orthorhombic Ta$_2$Al$_3$Co$_3$ (space group No. 21) by DFT-PBEsol (remark: doubtful: the cell and its end members may not have kept one structure) → energy of mixing from TaAl3 and TaCo3 in the I4/mmm structure 101.3 meV/atom
orthorhombic Ta$_2$AlCo$_5$ (space group No. 21) by LAK (remark: doubtful: it includes the strain energy of another functional's geometry) → energy of mixing from TaAl3 and TaCo3 in the I4/mmm structure -20.90 meV/atom